Computed values

orthorhombic InAlAs<sub>2</sub> (#38), lead at the indium position (8-fold site), site fraction 1/12 by r²SCAN+SOC (remark: doubtful: it includes the strain energy of another functional's geometry) -> ΔE<sub>sub</sub> 0.23 eV
hexagonal CeNi<sub>2</sub>Al<sub>3</sub> (#191), strontium at the cerium position, site fraction 1/6 by MS1 (remark: doubtful: it includes the strain energy of another functional's geometry) -> ΔE<sub>sub</sub> 1.55 eV
trigonal Sr<sub>3</sub>HfV<sub>2</sub>O<sub>9</sub> (#164), chromium at the vanadium position, site fraction 1/4 by BEEF-vdW (remark: doubtful: it includes the strain energy of another functional's geometry) -> ΔE<sub>sub</sub> 1.28 eV
Ba2SnTiO6 (Fm-3m), Ga substituting for Ti, 1 in 4 by PET-MAD-S 1.6 (machine-learned potential) -> ΔE<sub>sub</sub> 5.98 eV